DFT results

PuLaBa2O6 [Fm-3m, no. 225] was studied in r2SCAN meta-GGA, where its total magnetic moment per atom equals 0.0 Bohr magnetons per atom.
Fe2RbCsO4 [I-4, no. 82] was studied in r2SCAN meta-GGA, where its total magnetic moment per atom equals 0.0 Bohr magnetons per atom.
Within r²SCAN+rVV10, CoSr2TeO6 [P2_1/c, no. 14] is found to have a total magnetic moment per atom of 0.0 Bohr magnetons per atom.
Within r²SCAN+rVV10, GeSi3As [P-3m1, no. 164] is found to have a total magnetic moment per atom of 0.0 Bohr magnetons per atom.
InPd2Li2 [P4_12_12, no. 92] was studied in r2SCAN meta-GGA, where its total magnetic moment per atom equals 0.0 Bohr magnetons per atom.
Within r2SCAN meta-GGA, VSrLiO4 [I-4, no. 82] is found to have a total magnetic moment per atom of 0.0 Bohr magnetons per atom.
NbO2 [P2_1/c, no. 14] was studied in r2SCAN meta-GGA, where its total magnetic moment per atom equals 0.0 Bohr magnetons per atom.
OsRuAg2O6 [Imma, no. 74] was studied in r2SCAN meta-GGA, where its total magnetic moment per atom equals 0.0 Bohr magnetons per atom.
TaSrO2N [Pmc2_1, no. 26] was studied in r²SCANh, where its total magnetic moment per atom equals 0.0 Bohr magnetons per atom.
Zn2NBr [I-42d, no. 122] was studied in r²SCAN+rVV10, where its total magnetic moment per atom equals 0.0 Bohr magnetons per atom.
Within r2SCAN meta-GGA, Mn4ZrY [F-43m, no. 216] is found to have a total magnetic moment per atom of 0.0 Bohr magnetons per atom.
CaSiB2O6 [C2/c, no. 15] was studied in GGA-PBE, where its total magnetic moment per atom equals 0.0 Bohr magnetons per atom.